Computed values

| crystal | system | functional | Ba-O(carboxyl) bond order (Wiberg) | Ba-OH bond order (Wiberg) | greatest Ba–O_w Wiberg index among the water ligands |
|---|---|---|---|---|---|
| [Ba(C2O4)(OH)(H2O)6]⁻(aq) | distorted dodecahedral, singlet, ligand bound by 1 carboxyl O; ligand, in any protonation state: oxalate | ωB97M-V/SMD//B3LYP-D4 with no outer waters | 0.05 | 0.06 | 0.04 |